At the r²SCAN+rVV10 with HSE06 band edges level, Br on S's site in Ge4Se3S (P-1) (an ordered alloy, with the pure elements as reservoirs) (remark: not checked against measurements) shows an energy of defect formation with the Fermi level at the gap centre of 0.54 eV and a thermodynamically stable charge state at EF = E_VBM + Eg/2 of 1 e.

According to HSE06 on r²SCAN geometries, Mo_i in amorphous GeSe2 (charge state q = 0, arithmetic mean over cells) (remark: not checked against measurements; a learned potential made the glass; an electronic state is unsure; the guest binds to a flaw of the glass in some cells; a lower path may be missing) has a diffusion barrier for 10 Å of travel starting at the global-minimum site of 2.73 eV.

At the rev-vdW-DF2 level, the band of the symmetric N-C stretch of CH3 bonded to N (one mode per cell) at the reacting site before the step O-H* + O-SiMe2(NMe2)* → (O)2SiMe2* + HNMe2 (earlier: SiMe2(NMe2)2 binds at O-H and loses NMe2 as HNMe2) on OH-terminated amorphous InGaZnO4 (6.9 OH nm⁻²) (simulation cell of 1.2 nm²) (remark: not checked against measurements; one small patch, and a learned potential made the glass) shows an IR intensity per cell from the dynamic dipole normal to the surface of 14 km/mol.

According to r²SCAN ΔSCF, a complex of C replacing O and Zr replacing Al (CO–ZrAl) in corundum (Al2O3) (charge +1, atom: Zr with 5 O at 1.98 to 2.22 Å and 1 C at 2.16 Å, part of the defect) (remark: such values missed their lab check, which had only other elements) has a Zr 3d core-level shift with respect to Zr_Al in the +1 charge state of -1.15 eV, an initial-state contribution to the Zr 3d core-level shift relative to substitutional Zr on the Al site in charge state +1 of -0.82 eV and a Zr 3d XPS shift due to final-state effects (referenced to zirconium substituting for aluminum in the +1 charge state) of -0.33 eV.

At the HSE level, Fe on Ga's site next to Zn on Ga's site in wurtzite GaN (P63mc) (charge 0, spin 2, about C1 symmetry, nucleus: Ga with 4 N at 1.94 to 1.97 Å, 3.21 Å from the atom with the most spin) (remark: the isotropic part lacks core polarization) shows a gallium-69 contact hyperfine constant of 13.2 MHz and a ⁶⁹Ga anisotropic hyperfine parameter b (A∥ = a + 2b) of 1.34 MHz.

According to CCSD(T)//ωB97X-D3(BJ), the gas-phase dissociative ionization e⁻ + SiEt(NMe2)2 → Si(NMe2)2⁺ + C2H5 + 2 e⁻ (remark: not checked against measurements) has a thermochemical reaction threshold ΔE(0 K) of 9.09 eV.

At the rev-vdW-DF2//r²SCAN+rVV10 level, the removal of one surface atom as InCl3(g) on In0.5Ga0.5As(110) slab, initially bare, with Cl surface coverage of 11.0 atoms per square nanometre (cell area 1.46 nm²) (remark: not checked against measurements; a rebuilt layer, which a real surface needn't reach; an upper bound; the alloy is an ordered stand-in) shows an E_rem, lowest value among the sites found, any ligands sourced from the surface of 1.13 eV.

At the GGA-PBEsol level, the band of the Si-O stretch of OH bonded to Hf and Si (one mode per cell) at the reacting site after the step O-HfCl3* + HCOOH → O-HfCl2(O2CH)* + HCl (earlier: HfCl4 binds at O-H and loses Cl as HCl) on hydroxylated α-cristobalite SiO2(101) (single silanols, 4.9 OH/nm²) (simulation cell of 1.6 nm²) (remark: such values missed their lab check in r2SCAN+rVV10; another conformer than in r2SCAN+rVV10; the product may have lower forms) shows an ω_harm of 800 1/cm.

At the HSE level, a complex of Mg replacing Ga and H in an interstitial position (Mg_Ga–H_i) in zincblende GaAs (F-43m) (most stable configuration of each charge state) (remark: the pair may not be bound; it may have changed its form; a charge isn't stable at this strain) shows a defect level (0/-2) above Ev with +2% biaxial strain in the (001) plane, in the energetically preferred orientation of 1.206 eV.

At the r²SCAN ΔSCF level, a complex of Cl replacing C and Mg replacing Si (ClC–MgSi) in 4H-SiC (4H polytype, charge +1, on the C site with 4 Si at 1.89 Å and the Si site with 4 C at 1.89 to 1.90 Å, atom: C with 3 Si at 1.81 to 1.83 Å and 1 Mg at 2.01 Å, 2.0 Å from the defect) (remark: such values missed their lab check) shows a C 1s core-level shift relative to the same site in the perfect crystal of -0.91 eV, a C 1s core-level shift with respect to the site-averaged pristine bulk value of -0.88 eV, a C 1s initial-state CLS vs. the equivalent site in defect-free bulk of -0.90 eV and a final-state contribution to the C 1s core-level shift relative to the same site in the perfect crystal of -0.01 eV.

According to transition-state theory on RPBE with PBEsol's prefactor, a single Cu adatom at a B step (with a triangular microfacet) of Zr(0001) (remark: the same calculation in r2SCAN+rVV10 missed its lab check on barriers; the program warned about an electronic state; the slab's magnetism may be an artefact) has a hopping rate per path for step descent at 25 °C of 24 s⁻¹, a hopping rate per path for step descent at 100 °C of 3800 s⁻¹, a hopping rate per path for step descent at 250 °C of 1.2e+06 s⁻¹ and a hopping rate per path for step descent at 400 °C of 3e+07 s⁻¹.

According to HISS, (V_S + H) near the interface of monolayer MoS2 with an overlying amorphous HfO2 film (1.5 Å from interface 1 in monolayer MoS2) (remark: one site in one model; the passivant doesn't stay bonded at the defect; its depth differs with its charge; not checked against measurements) has a dissociation energy for release of a free H atom, defect charge q = +1 in both initial and final states of 4.85 eV and a binding energy (positive if bound) relative to a free H atom, Fermi level at the VBM of monolayer MoS2 of 4.85 eV.